| crystal | space group | system | theory | remark | A_iso(¹⁷⁷Hf) [MHz] | ¹⁷⁷Hf dipolar HFC A_dip (A∥ = A_iso + 2A_dip) [MHz] |
|---|---|---|---|---|---|---|
| o-HfO₂ | Pca2₁ | F(O)–La(Hf) complex, charge -1, spin 1/2, on the O site with 3 Hf at a mean 2.10 Å, about C1 symmetry, nucleus: Hf with 6 O at 2.07 to 2.40 Å and 1 F at 2.15 Å, with the most spin | r²SCAN on HSE06 geometries | hardly checked against measurements for such a metal; this charge is never the stable one; the electron may be partly the host's own; the orbital term is left out, and may be large; the isotropic part lacks core polarization | 4.39 | 6.14 |